Calculated properties

The reaction [C4H9S]* + Ru(EtCp)2 → EtCp* + [C4H9S]Ru(EtCp) (Ru(EtCp)2 = bis(ethylcyclopentadienyl)ruthenium) at a full inhibitor layer of butanethiol (bound by BuSH → C4H9S* + ½ H2; 6.1 per nm²) on clean Cu(111) (1.48 nm² supercell, gas pressure 10 Pa) was studied in transition-state theory on rev-vdW-DF2//r2SCAN+rVV10 (remark: not checked against measurements; a surface atom is drawn up, over an unknown barrier; an inhibitor lifts off the surface, over an unknown barrier; from a constrained structure, not a true saddle; includes a rearrangement of the surface; the top may be a constrained point on the way into the layer; with estimated vibrations), where its decadic logarithm of the rate coefficient in s⁻¹ for reaction out of the adsorbed state at 250 °C equals -23.5.
Within transition-state theory on rev-vdW-DF2//r2SCAN+rVV10, the reaction RuCp2 → C10H9Ru* + H* (by C-H scission, with the H going to the surface's N; RuCp2 = bis(cyclopentadienyl)ruthenium) at a full inhibitor layer of 3-hexyne (bound by hexyne → C6H9* + ½ H2; 2.8 per nm²), less one molecule per cell, on pristine TiN(100) (1.78 nm² supercell, gas pressure 10 Pa) (remark: not checked against measurements; with estimated vibrations) is found to have a decadic logarithm of the rate coefficient in s⁻¹ for reaction out of the adsorbed state at 250 °C of 0.2.
Within transition-state theory on ωB97M-V//r2SCAN+rVV10, the reaction Ru(C5H5)* + H2 → RuH(C5H5)* + H* (with that H on an atom that held the fragment) on amorphous SiO2 with 4.1 OH per nm², carrying the product of O-H* + RuCp2 → O-Ru(C5H5)* + CpH (1.45 nm² supercell, gas pressure 10 Pa) (remark: not checked against measurements; one patch of a glass that a learned potential made; the precursor's own reaction is doubtful; the slab has a lower form) is found to have a decadic logarithm of the rate coefficient in s⁻¹ for reaction out of the adsorbed state at 250 °C of 3.3.
Within transition-state theory on optB88-vdW//r2SCAN+rVV10, the reaction HfCpCl3 → Hf(C5H5)Cl2* + Cl* (HfCpCl3 = trichloro(cyclopentadienyl)hafnium) at a full inhibitor layer of aniline (bound by aniline → C6H6N* + ½ H2; 1.9 per nm²) on bare Ru(0001) (1.57 nm² cell, gas at 10 Pa) (remark: not checked against measurements; an unconfirmed saddle; the inhibitors move aside, over an unknown barrier; with estimated vibrations) is found to have a decadic logarithm of the rate coefficient in s⁻¹ for reaction out of the adsorbed state at 250 °C of -0.5.
The reaction butanal → C4H7O* + H* (by C-H scission) on Cu₂O(100) with 5.6 bridging OH/nm² (model of native copper oxide) (1.43 nm² supercell, gas pressure 10 Pa) was studied in transition-state theory on rev-vdW-DF2//r2SCAN+rVV10 (remark: this method missed its lab check on sticking probabilities; with estimated vibrations), where its decadic logarithm of the rate coefficient in s⁻¹ for reaction out of the adsorbed state at 250 °C equals -2.2.
Within transition-state theory on ωB97M-V//r2SCAN+rVV10, the reaction [C2H3O2]* + TiCl4 → Cl* + [C2H3O2]TiCl3* at a full inhibitor layer of acetic acid (bound by AcOH + OH* → C2H3O2* + H2O; 4.1 per nm²), less one molecule per cell, on a-TiO₂ slab with 4.1 surface OH per nm² (1.46 nm² supercell, gas pressure 10 Pa) (remark: not checked against measurements; one patch of a glass that a learned potential made; with estimated vibrations) is found to have a decadic logarithm of the rate coefficient in s⁻¹ for reaction out of the adsorbed state at 250 °C of 1.2.
The reaction AlMe2(OiPr) → AlMe(OiPr)* + Me* (AlMe2(OiPr) = isopropoxodimethylaluminium) at a full inhibitor layer of acetic acid (bound by AcOH → C2H3O2* + ½ H2; 7.4 per nm²) on bare W(110) (1.48 nm² cell, gas at 10 Pa) was studied in transition-state theory on optB88-vdW//r2SCAN+rVV10 (remark: not checked against measurements; from a constrained structure, not a true saddle; the inhibitors move aside, over an unknown barrier; with estimated vibrations), where its decadic logarithm of the rate coefficient in s⁻¹ for reaction out of the adsorbed state at 250 °C equals -56.5.
The reaction MoO2Br2 → MoO2Br* + Br* on Mo native oxide, modeled as a-MoO₃ with 4.1 OH/nm² (1.46 nm² supercell, gas pressure 10 Pa) was studied in transition-state theory on HSE06-D3(BJ)//r2SCAN+rVV10 (remark: r2SCAN+rVV10 missed its lab check on sticking probabilities; from a constrained structure, not a true saddle; one patch of a glass that a learned potential made; with estimated vibrations), where its decadic logarithm of the rate coefficient in s⁻¹ for reaction out of the adsorbed state at 250 °C equals 7.2.
The reaction OH* + imidazole → N2C3H3* + H2O on a-HfO₂ slab with 6.7 surface OH per nm² (1.19 nm² supercell, gas pressure 10 Pa) was studied in transition-state theory on HSE06-D3(BJ)//r2SCAN+rVV10 (remark: r2SCAN+rVV10 missed its lab check on sticking probabilities; one patch of a glass that a learned potential made; with estimated vibrations), where its decadic logarithm of the rate coefficient in s⁻¹ for reaction out of the adsorbed state at 250 °C equals 7.2.
Within transition-state theory on optB88-vdW//r2SCAN+rVV10, the reaction [C2H3O2]* + HfI4 → I* + [C2H3O2]HfI3 at a full inhibitor layer of acetic acid (bound by AcOH + NH2* → C2H3O2* + NH3; 4.3 per nm²) on non-crystalline Si₃N₄ with 4.3 surface NH₂ and 4.3 surface NH per square nanometer (1.16 nm² supercell, gas pressure 10 Pa) (remark: not checked against measurements; its edge-sharing tetrahedra may be unusually reactive; one patch of a glass that a learned potential made; the slab has a lower form; with estimated vibrations) is found to have a decadic logarithm of the rate coefficient in s⁻¹ for reaction out of the adsorbed state at 250 °C of -13.0.
The reaction Hf(NMe2)4 → Hf(NMe2)3* + NMe2* (Hf(NMe2)4 = tetrakis(dimethylamido)hafnium) at a full inhibitor layer of aniline (bound by aniline → C6H6N* + ½ H2; 2.0 per nm²) on bare Co(0001) (1.47 nm² cell, gas at 10 Pa) was studied in transition-state theory on rev-vdW-DF2//r2SCAN+rVV10 (remark: not checked against measurements; the inhibitors move aside, over an unknown barrier; with estimated vibrations), where its decadic logarithm of the rate coefficient in s⁻¹ for reaction out of the adsorbed state at 250 °C equals -1.8.
The reaction [C4H10O3Si]H* + MoO2Cl2 → [C4H10O3Si]MoO2Cl* + HCl at a full inhibitor layer of butyltrihydroxysilane (bound by Si(nBu)(OH)3 + OH* → SiC4H11O3* + H2O; 3.6 per nm²), less one molecule per cell, on amorphous Al2O3 with 7.2 OH per nm² (1.11 nm² cell, gas at 10 Pa) was studied in transition-state theory on ωB97M-V//r2SCAN+rVV10 (remark: not checked against measurements; an unconfirmed saddle; one patch of a glass that a learned potential made; the reference layer relaxed to a lower form; the slab has a lower form; with estimated vibrations), where its decadic logarithm of the rate coefficient in s⁻¹ for reaction out of the adsorbed state at 400 °C equals 5.8.
Within transition-state theory on HSE06-D3(BJ)//r2SCAN+rVV10, the reaction butanal → C4H8O(H)* (in which the surface's Si-H bond parts, with what it took from the surface in brackets) on Si(100)-(2×1):H with one H per dimer atom (1.18 nm² supercell, gas pressure 10 Pa) (remark: r2SCAN+rVV10 missed its lab check on sticking probabilities; with estimated vibrations) is found to have a decadic logarithm of the rate coefficient in s⁻¹ for reaction out of the adsorbed state at 250 °C of -0.4.
The reaction N-H* + Mo(NtBu)2(NMe2)2 → N-Mo(NtBu)(NHtBu)(NMe2)2* (Mo(NtBu)2(NMe2)2 = bis(tert-butylimido)bis(dimethylamido)molybdenum) on AlN(0001) with a mixed 3:1 NH₂:NH₃ termination, one group on every top Al atom (1.00 nm² supercell, gas pressure 10 Pa) was studied in transition-state theory on HSE06-D3(BJ)//r2SCAN+rVV10 (remark: r2SCAN+rVV10 missed its lab check on sticking probabilities; a lower path may exist; crowded by its periodic images; the polar slab has an unscreened field; the saddle may be that of another motion; with estimated vibrations), where its decadic logarithm of the rate coefficient in s⁻¹ for reaction out of the adsorbed state at 250 °C equals -12.3.
The reaction N-H* + PH2(tBu) → N-PH2* + isobutane (PH2(tBu) = (tert-butyl)phosphine) on a-Si₂N₂O (NH₂: 1.7 nm⁻², OH: 3.4 nm⁻², NH: 3.4 nm⁻²) (1.18 nm² supercell, gas pressure 10 Pa) was studied in transition-state theory on ωB97M-V//r2SCAN+rVV10 (remark: r2SCAN+rVV10 missed its lab check on sticking probabilities; its edge-sharing tetrahedra may be unusually reactive; one patch of a glass that a learned potential made; the slab has a lower form; with estimated vibrations), where its decadic logarithm of the rate coefficient in s⁻¹ for reaction out of the adsorbed state at 250 °C equals -20.5.
The reaction Ru(PhEt)(Et-chd) → RuC8H12* + C8H10* (Ru(PhEt)(Et-chd) = (1-ethyl-1,4-cyclohexadiene)(ethylbenzene)ruthenium) on a-Ta₂O₅ slab with 4.7 surface OH per nm² (1.27 nm² supercell, gas pressure 10 Pa) was studied in transition-state theory on HSE06-D3(BJ)//r2SCAN+rVV10 (remark: r2SCAN+rVV10 missed its lab check on sticking probabilities; a lower path may exist; crowded by its periodic images; one patch of a glass that a learned potential made; the saddle may be that of another motion; the slab has a lower form; with estimated vibrations), where its decadic logarithm of the rate coefficient in s⁻¹ for reaction out of the adsorbed state at 250 °C equals -7.0.
The reaction HfI4 → HfI3* + I* on OH-terminated a-WO₃ (4.1 OH/nm²) as a model for tungsten native oxide (1.46 nm² supercell, gas pressure 10 Pa) was studied in transition-state theory on optB88-vdW//r2SCAN+rVV10 (remark: r2SCAN+rVV10 missed its lab check on sticking probabilities; from a constrained structure, not a true saddle; one patch of a glass that a learned potential made; with estimated vibrations), where its decadic logarithm of the rate coefficient in s⁻¹ for reaction out of the adsorbed state at 250 °C equals 10.5.
The reaction MoCl5 → MoCl5* (between the inhibitors) at a full inhibitor layer of aniline (bound by aniline + OH* → C6H6N* + H2O; 3.6 per nm²) on wurtzite-structure (B4) CoO(0001) with 5.7 bridging OH per nm², standing in for the native oxide of cobalt (1.40 nm² supercell, gas pressure 10 Pa) was studied in transition-state theory on rev-vdW-DF2//r2SCAN+rVV10 (remark: not checked against measurements; from a constrained structure, not a true saddle; its electronic state is in doubt; the adsorbed precursor is ionized, so this holds only at about one per cell; the top may be a constrained point on the way into the layer; this method nearly closes the oxide's gap; with estimated vibrations), where its decadic logarithm of the rate coefficient in s⁻¹ for reaction out of the adsorbed state at 400 °C equals 8.0.
The reaction Hf(NMe2)4 → Hf(NMe2)3* + NMe2* (Hf(NMe2)4 = tetrakis(dimethylamido)hafnium) at a full inhibitor layer of butylphosphonic acid (bound by BuPO3H2 → PC4H10O3* + ½ H2; 5.9 per nm²) on clean Mo(110) (1.54 nm² supercell, gas pressure 10 Pa) was studied in transition-state theory on rev-vdW-DF2//r2SCAN+rVV10 (remark: not checked against measurements; a structure isn't fully relaxed; a surface atom is drawn up, over an unknown barrier; an inhibitor lifts off the surface, over an unknown barrier; from a constrained structure, not a true saddle; includes a rearrangement of the surface; its electronic state is in doubt; the inhibitors move aside, over an unknown barrier; the top may be a constrained point on the way into the layer; with estimated vibrations), where its decadic logarithm of the rate coefficient in s⁻¹ for reaction out of the adsorbed state at 250 °C equals -50.9.
Within transition-state theory on HSE06-D3(BJ)//r2SCAN+rVV10, the reaction AsH3 → AsH2* + H* (opening one of the surface's Si-Ge bonds) on Si₀.₅Ge₀.₅(100)(2×1) at 1 ML H coverage (one H on each dimer atom) (1.22 nm² supercell, gas pressure 10 Pa) (remark: r2SCAN+rVV10 missed its lab check on sticking probabilities; one random arrangement of the alloy) is found to have a decadic logarithm of the rate coefficient in s⁻¹ for reaction out of the adsorbed state at 250 °C of -5.4.
Within transition-state theory on optB88-vdW//r2SCAN+rVV10, the reaction O-H* + MoO2Cl2 → O-MoO2Cl* + HCl at a full inhibitor layer of butanal (bound by butanal + H* → C4H9O*; 3.0 per nm²) on hydroxylated ZrO₂(1̄11) in the monoclinic phase, with 4.5 bridging OH/nm² (1.33 nm² supercell, gas pressure 10 Pa) (remark: not checked against measurements; a lower path may exist; from a constrained structure, not a true saddle; the top may be a constrained point on the way into the layer; with estimated vibrations) is found to have a decadic logarithm of the rate coefficient in s⁻¹ for reaction out of the adsorbed state at 400 °C of 6.5.